orthorhombic LaNdIn2O2 (#74); r²SCAN; magnetization M 0.55 μ_B/atom
cubic Fe2CoSn (#216); revTPSS; magnetization M 1.34 μ_B/atom
TaFeRh2 (P4/mmm); GGA-PBEsol; magnetization M 0.42 μ_B/atom
cubic VPt3 (#221), -3% uniaxial strain along [001]; HSE; magnetization M 0.32 μ_B/atom; vs experiment: unstrained VPt3 (Cu3Au type, Pm-3m): saturation moment per atom = 0.0253 μB (atomically ordered)
cubic ScReNi4 (#216); GGA-PBEsol; magnetization M 0.38 μ_B/atom
cubic CoMn (#221); r2SCAN+SOC; magnetization M 2.03 μ_B/atom
orthorhombic BaCu3O4 (#65), +3% biaxial strain in the (010) plane; GGA-PBEsol; magnetization M 0.05 μ_B/atom
trigonal MnTe2 (#164); BEEF-vdW; magnetization M 1.04 μ_B/atom
tetragonal ScRuCo2C (#123), +2% biaxial strain in the (001) plane; GGA-PBEsol; magnetization M 0.19 μ_B/atom
YMnSi (P4/nmm), on the lattice of LaMnSi; DFT-LDA; magnetization M 0.66 μ_B/atom
monoclinic Cu2CoCrO4 (#12); HSE; magnetization M 0.00 μ_B/atom
orthorhombic MnNi5 (#65), +3.38% shear strain between [100] and [010]; GGA-PBEsol; magnetization M 0.99 μ_B/atom
AgScMnCl6 (P312); TASK; magnetization M 0.56 μ_B/atom
monoclinic Ti2Ag3 (#12); r2SCAN+rVV10; magnetization M 0.63 μ_B/atom
monoclinic VSeBr (#11); DFT-LDA; magnetization M 0.67 μ_B/atom
L10 NiPd (P4/mmm); r2SCAN+rVV10; magnetization M 0.60 μ_B/atom
hcp Co, +1% uniaxial strain along [1-100]; PBEsol+SOC; magnetization M 1.58 μ_B/atom; vs experiment: unstrained Co (hexagonal, P63/mmc): saturation moment per atom = 1.715 μB (near 0 K)
α-oxygen (O); HSE06+D3(BJ); magnetization M 1.00 μ_B/atom
monoclinic MgCdVO4 (#8); PBEsol+SOC; magnetization M 0.14 μ_B/atom
tetragonal MnNiCu (#107); r²SCAN; magnetization M 1.44 μ_B/atom
tetragonal MnAu (#123); GGA-PBEsol; magnetization M 0.00 μ_B/atom
rhombohedral Lu6CoO12 (#148); OFR2; magnetization M 0.16 μ_B/atom
FeB (Cmcm), +2.4% biaxial strain in the (001) plane; WC; magnetization M 0.79 μ_B/atom; vs experiment: unstrained FeB (Pnma): saturation moment per atom = 0.56 μB (extrapolated to 0 K)
tetragonal Li2MnSnSe4 (#82), -1.5% biaxial strain in the (001) plane; SCAN; magnetization M 0.00 μ_B/atom
cubic Hf2VW (#225); DFT-LDA; magnetization M 0.44 μ_B/atom
tetragonal CoCu5 (#123), +2.25% uniaxial strain along [001]; GGA-PBEsol; magnetization M 0.27 μ_B/atom
cubic Mg3NiO4 (#221), +3% uniaxial strain along [110], other dimensions held; SCAN+rVV10; magnetization M 0.00 μ_B/atom
trigonal CoAuAgIn2 (#156); r²SCAN; magnetization M 0.29 μ_B/atom
tetragonal NaErO2 (#141); LDA+U; magnetization M 0.75 μ_B/atom
tetragonal Mn3Ge (#139), +0.5% biaxial strain in the (100) plane; DFT-LDA (remark: not the ground state); magnetization M 1.05 μ_B/atom; vs experiment: unstrained Mn3Ge (D0_22, I4/mmm): saturation moment per atom = 0.23 μB (298 K, composition Mn3.4Ge)
CoNiAl2 (P4/mmm), on the lattice of CoNiZn2; HSE; magnetization M 0.29 μ_B/atom
orthorhombic Fe2InPb (#44); GGA-PBEsol; magnetization M 0.94 μ_B/atom